With r2SCAN, we obtain for the point defect V_H^{0} in ε-HfH2 (I4/mmm) (24-site supercell) an avg. 1NN radial relaxation around the defect (+ outward, − inward) of -0.030 Å and a greatest distance moved by any host atom of 0.040 Å.
With PBE+D3(BJ), we obtain for the point defect V_Ga^{0} (site 3 of 4) in ordered GaSe0.75S0.25 (R3m) (32-site supercell) an avg. 1NN radial relaxation around the defect (+ outward, − inward) of -0.606 Å and a greatest distance moved by any host atom of 1.186 Å.
With r2SCAN, we obtain for the point defect V_Ta^{0} (next to 4 Mo, 8 Ta and 2 W) in Ta3WMo2 (Amm2) (24-site supercell) (remark: doubtful: the result may have an error that comes from the set-up or the analysis) an avg. 1NN radial relaxation around the defect (+ outward, − inward) of -0.030 Å.
Calculations on the point defect V_O^{0} (site 2 of 8) in ordered Hf0.25Ti0.75O2 (Pm) (24-site supercell) with PBE yield an avg. 1NN radial relaxation around the defect (+ outward, − inward) of -0.101 Å and a greatest distance moved by any host atom of 0.306 Å.